Within PBEsol on HSE06 geometries, C_Ge–V_Ge in germanium-I (at the measured lattice, charge -2, spin 1, about Cs symmetry, nucleus: Ge with 4 Ge at 2.44 to 2.48 Å, 3.55 Å from the atom with the most spin) (remark: the isotropic part lacks core polarization) is found to have an isotropic hyperfine coupling A_iso of the ⁷³Ge nucleus of -4.29 MHz and a ⁷³Ge anisotropic hf coupling A_aniso (A∥ = A_iso + 2A_aniso) of -0.94 MHz.